{"compound": "the reactant complex of the gas-phase abstraction Pt(MeCp)(CH3)3 + CF3 → Pt(cyclo[C(CH2)CHCHCHCH])(CH3)3 + CHF3", "system": "doublet", "method": "ωB97X-D3(BJ)", "entropy at 298 K and 1 bar relative to the separated reactants [J/(mol K)]": -143.3, "total Hirshfeld charge on the first reactant's atoms [e]": -0.05, "net spin population on the first reactant's atoms": 0.01}
{"compound": "product complex of the gas-phase protolysis Ni(CH2CHCH2)Cp + PH3 → Ni(CH2CHCH2)(PH2) + CpH", "system": "singlet", "method": "ωB97X-D3(BJ)", "entropy at 298 K and 1 bar relative to the separated reactants [J/(mol K)]": -154.8, "C-P distance (shorter additional bond between the two reactants) [Å]": 2.78, "C-P Mayer bond order (shorter additional bond between the two reactants)": 0.19, "C-P distance (longer additional bond between the two reactants) [Å]": 2.86, "C-P Mayer bond order (longer additional bond between the two reactants)": 0.14, "total Hirshfeld charge on the first reactant's atoms [e]": 0.12}
{"compound": "product complex of the gas-phase abstraction Ru(CH2CHCH2)2(cod) + OH → Ru(cyclo[CH2CH2CHCHCH2CHCHCH])(CH2CHCH2)2 + H2O", "system": "doublet; cod: 1,5-cyclooctadiene", "method": "ωB97X-D3(BJ)", "entropy at 298 K and 1 bar relative to the separated reactants [J/(mol K)]": -97.8, "total Hirshfeld charge on the first reactant's atoms [e]": 0.18, "net spin population on the first reactant's atoms": 0.98}
{"compound": "product complex of the gas-phase abstraction Ru(cod)(CO)3 + NH2 → Ru(cyclo[CH2CH2CHCHCH2CHCHCH])(CO)3 + NH3", "system": "doublet; cod: 1,5-cyclooctadiene", "method": "ωB97X-D3(BJ)", "entropy at 298 K and 1 bar relative to the separated reactants [J/(mol K)]": -108.3, "total Hirshfeld charge on the first reactant's atoms [e]": 0.10, "net spin population on the first reactant's atoms": 1.00}
{"compound": "the reactant complex of the gas-phase protolysis RhF6 + (CH3)2NNH2 → Rh(CH3N(CH3)NH)F5 + HF", "system": "quartet", "method": "ωB97X-D3(BJ)", "entropy at 298 K and 1 bar relative to the separated reactants [J/(mol K)]": -128.3, "total Hirshfeld charge on the first reactant's atoms [e]": -0.70, "net spin population on the first reactant's atoms": 2.01}
{"compound": "intermediate of the gas-phase ligand exchange Sc(acac)3 + AlH3 → ScH(acac)2 + AlH2(acac)", "system": "singlet, with both the old and the new bonds, off the path; acac: acetylacetonate", "method": "ωB97X-D3(BJ)", "entropy at 298 K and 1 bar relative to the separated reactants [J/(mol K)]": -166.6, "Sc-Al distance (additional bond between the two reactants) [Å]": 3.07, "Sc-Al Mayer bond order (additional bond between the two reactants)": 0.17, "total Hirshfeld charge on the first reactant's atoms [e]": 0.21}
{"compound": "product complex for the gas-phase protonolysis reaction TiH2I2 + H2 → TiH3I + HI", "system": "singlet", "method": "ωB97X-D3(BJ)", "entropy at 298 K and 1 bar relative to the separated reactants [J/(mol K)]": -102.2, "total Hirshfeld charge on the first reactant's atoms [e]": 0.06}
{"compound": "initial complex formed between Al(C2H5)2Cl and HCl in the gas phase before protolytic cleavage to Al(C2H5)Cl2 and C2H6", "system": "singlet", "method": "ωB97X-D3(BJ)", "entropy at 298 K and 1 bar relative to the separated reactants [J/(mol K)]": -127.8, "total Hirshfeld charge on the first reactant's atoms [e]": -0.21}
{"compound": "reactant complex of the gas-phase addition Mo((CH3)3CN)2Cl2 + CH3OH → Mo((CH3)3CNH)((CH3)3CN)(CH3O)Cl2", "system": "singlet", "method": "ωB97X-D3(BJ)", "entropy at 298 K and 1 bar relative to the separated reactants [J/(mol K)]": -169.9, "total Hirshfeld charge on the first reactant's atoms [e]": -0.14}
{"compound": "product adduct in the gas-phase ligand-exchange reaction of MoO2Br2 with Ga(CH3)3 to give MoO2(CH3)Br and Ga(CH3)2Br", "system": "singlet", "method": "ωB97X-D3(BJ)", "entropy at 298 K and 1 bar relative to the separated reactants [J/(mol K)]": -175.4, "O-Ga distance (additional bond between the two reactants) [Å]": 2.04, "O-Ga Mayer bond order (additional bond between the two reactants)": 0.38, "total Hirshfeld charge on the first reactant's atoms [e]": -0.10}
{"compound": "product adduct in the gas-phase ligand-exchange reaction of Ta(CH3)2F3 with Al(CH3)3 to give Ta(CH3)3F2 and Al(CH3)2F", "system": "singlet", "method": "ωB97X-D3(BJ)", "entropy at 298 K and 1 bar relative to the separated reactants [J/(mol K)]": -190.2, "F-Al distance (additional bond between the two reactants) [Å]": 1.84, "F-Al Mayer bond order (additional bond between the two reactants)": 0.52, "total Hirshfeld charge on the first reactant's atoms [e]": -0.01}
{"compound": "the reactant complex of the gas-phase protolysis Sc(OH)2Br + H2O → Sc(OH)3 + HBr", "system": "singlet", "method": "ωB97X-D3(BJ)", "entropy at 298 K and 1 bar relative to the separated reactants [J/(mol K)]": -126.9, "total Hirshfeld charge on the first reactant's atoms [e]": -0.23}
{"compound": "product complex of the gas-phase silylation Ni(EtCp)2 + SiH4 → Ni(EtCp)(SiH3) + EtCpH", "system": "triplet; EtCpH: 1-ethylcyclopentadiene", "method": "ωB97X-D3(BJ)", "entropy at 298 K and 1 bar relative to the separated reactants [J/(mol K)]": -129.0, "total Hirshfeld charge on the first reactant's atoms [e]": 0.20, "net spin population on the first reactant's atoms": 1.87}
{"compound": "product adduct in the gas-phase ligand-exchange reaction of Ta(CH3)2Cl3 with Al(CH3)3 to give Ta(CH3)3Cl2 and Al(CH3)2Cl", "system": "singlet", "method": "ωB97X-D3(BJ)", "entropy at 298 K and 1 bar relative to the separated reactants [J/(mol K)]": -192.1, "Cl-Al distance (additional bond between the two reactants) [Å]": 2.29, "Cl-Al Mayer bond order (additional bond between the two reactants)": 0.62, "total Hirshfeld charge on the first reactant's atoms [e]": 0.09}
{"compound": "product complex of the gas-phase protolysis Nb(N(CH3)2)5 + CH3CH(CH3)OH → Nb(CH3CH(CH3)O)(N(CH3)2)4 + HN(CH3)2", "system": "singlet", "method": "ωB97X-D3(BJ)", "entropy at 298 K and 1 bar relative to the separated reactants [J/(mol K)]": -207.5, "total Hirshfeld charge on the first reactant's atoms [e]": 0.11}
{"compound": "reactant complex of the gas-phase ligand exchange Ni(acac)2 + AlI3 → Ni(acac)I + Al(acac)I2", "system": "triplet; acac: acetylacetonate", "method": "ωB97X-D3(BJ)", "remark": "a ground state's spin is unsure", "entropy at 298 K and 1 bar relative to the separated reactants [J/(mol K)]": -202.5}
{"compound": "reactant complex of the gas-phase oxidative addition Rh(MeCp) + PH3 → RhH(MeCp)(PH2)", "system": "triplet", "method": "ωB97X-D3(BJ)", "entropy at 298 K and 1 bar relative to the separated reactants [J/(mol K)]": -142.3, "total Hirshfeld charge on the first reactant's atoms [e]": -0.07, "net spin population on the first reactant's atoms": 1.89}